Computed values

Task: estimate the LAK on r2SCAN geometries result for an O atom (bonded to 2 Ga; 2.71 Å from the defect) at an O vacancy with one H 2.8 Å away (charge -1; as H on metal; the missing O was bonded to 2 Ga and 1 Zn; the metals nearest to the vacant site are Ga at 1.5 Å, Ga at 1.5 Å, Zn at 2.6 Å, Ga at 3.5 Å and Zn at 3.5 Å) in non-crystalline Ga-Zn oxide of metal composition Ga:Zn = 2:1 (remark: such values missed their lab check; a learned potential made the glass; metals trap two of the electrons).
Answer: quadrupole coupling C_Q of ¹⁷O -5.02 MHz